DFT results

With PET-MAD-S 1.6+D3(BJ) (machine-learned potential), we obtain for a 2D slab of Sb1 Sc1 Se2 Te1 (two layers, turned 180°, Te over Se) an interlayer binding energy E_b of the two sheets of 0.241 J/m^2.
With GGA-PBE, we obtain for Cu1 S2 Ta1 (space group #186) a lattice parameter a of 3.376 Å, a c-axis length of 13.34 Å, a D_calc of 7.787 g/cm³, an average nearest-neighbor distance of 2.314 Å and a mean separation ⟨d⟩ between copper and its 4 closest neighbors of 2.315 Å.
Calculations on C1 Ta1 Ti1 (space group #65) with GGA-PBE yield a D_calc of 9.773 g/cm³, an average nearest-neighbor distance of 2.135 Å, a lattice parameter a of 7.135 Å, a unit-cell edge length b of 7.281 Å, a c-axis length of 3.151 Å and a mean separation ⟨d⟩ between carbon and its 6 closest neighbors of 2.148 Å.
With PBE+D3(BJ), we obtain for a 2D slab of O1 Tl2 an enthalpy of formation of -0.47 eV per atom.
With DFT-LDA, we obtain for AgGaO2 (space group P3m1) (remark: doubtful) a density of states within about 0.4 eV of the Fermi energy of 0.187 states/eV per atom.
With PET-OMat-S (machine-learned potential), we obtain for half-Heusler ZrNiGe a VRH shear modulus G of 76.62 GPa, a VRH-averaged elastic modulus E of 194.2 GPa, an elastic stiffness coefficient c11 of 249.6 GPa, an elastic stiffness coefficient c12 of 83.76 GPa, an elastic stiffness coefficient c44 of 72.68 GPa and a maximum zone-centre vibrational frequency of the computational cell of 244.8 cm-1.
With MACE-MPA-0 (machine-learned potential), we obtain for C1 Hf4 N1 (space group #65) (1 + 1 superlattice) a volume of 16.0 Å³ per atom.
Calculations on a 2D slab of Nb1 S1 Se1 with DFT-LDA (remark: doubtful) yield a work function φ of 6.04 eV.
Calculations on Mn1 S1 Se1 Zn1 (space group #156) (2 + 2 superlattice) with GGA-PBE yield a D_calc of 4.176 g/cm³, an average nearest-neighbor distance of 2.429 Å, a lattice parameter a of 4.011 Å, a c-axis length of 13.20 Å, a mean separation ⟨d⟩ between sulfur and its 4 closest neighbors of 2.414 Å and a mean separation ⟨d⟩ between selenium and its 4 closest neighbors of 2.516 Å.
Calculations on Ni4PtGeSi2 (space group Pmm2) (2 + 2 superlattice) with GGA-PBE yield a volume of 12.5 Å³ per atom.
With r²SCAN+rVV10, we obtain for a sheet of WSSe (two layers, turned 180°, S over W) a calculated E_g (direct) of 1.338 eV.
Calculations on a 2D slab of S2 Zr1 (two layers, turned 180°, S over a deeper S) with PBE+D3(BJ) yield an electron affinity (EA) of 5.33 eV.
With GGA-PBEsol, we obtain for C1 Hf2 N3 Zr2 (space group #12) (2 + 2 superlattice) a density of states within about 0.4 eV of the Fermi energy of 0.276 states/eV per atom.
With MS2, we obtain for Li2SrTaNbO7 (space group I4mm) (1 + 1 superlattice) (remark: doubtful: it includes the strain energy of another functional's geometry) an enthalpy of formation of -2.77 eV per atom.
Calculations on Al2 As1 B1 In1 P1 Sb2 (space group #25) (1 + 1 superlattice) with MACE-MPA-0 (machine-learned potential) yield a VRH shear modulus G of 25.17 GPa, a VRH-averaged elastic modulus E of 66.67 GPa and a maximum zone-centre vibrational frequency of the computational cell of 478.1 cm-1.
Calculations on Co1 Cu1 Ge1 Mn2 Sn1 (space group #187) (1 + 1 superlattice) with PET-OMat-S (machine-learned potential) yield a VRH shear modulus G of 34.29 GPa, a VRH-averaged elastic modulus E of 92.83 GPa, an elastic stiffness coefficient c11 of 187.1 GPa, an elastic stiffness coefficient c12 of 119.7 GPa, an elastic stiffness coefficient c13 of 44.99 GPa and an elastic stiffness coefficient c33 of 173.8 GPa.
Calculations on Au1 Pt1 (space group #123) (3 + 3 superlattice) with GGA-PBE yield a volume of 16.8 Å³ per atom.
Calculations on Co1 Cu1 P4 (space group #2) with GGA-PBE yield a D_calc of 4.651 g/cm³, an average nearest-neighbor distance of 2.219 Å, a lattice parameter a of 3.375 Å, a unit-cell edge length b of 4.854 Å, a c-axis length of 5.667 Å and a mean separation ⟨d⟩ between phosphorus and its 4 closest neighbors of 2.259 Å.
Calculations on Hf2 S2 Se1 Te1 (space group #10) (2 + 2 superlattice) with HSE yield a calculated E_g of 0.00 eV.
Calculations on a 2D slab of Bi1 In1 Se1 Te2 (two layers, parallel, Te over Se) with DFT-LDA (remark: doubtful) yield an ionization potential (IP) of 5.61 eV.
With PBE+D3(BJ), we obtain for a 2D slab of I1 P1 Zn2 (two layers, parallel, I over P) (remark: doubtful) an electron affinity (EA) of 3.68 eV.
With DFT-LDA, we obtain for S2 Se2 Ta1 W1 (space group #6) a density of states within about 0.4 eV of the Fermi energy of 0.423 states/eV per atom.
With PET-OMAD-S+D3(BJ) (machine-learned potential), we obtain for Br3 Ca1 Cs1 (space group #194) a volume of 33.5 Å³ per atom.
With GGA-PBE, we obtain for V2GaP (space group P63/mmc) a volume of 14.8 Å³ per atom.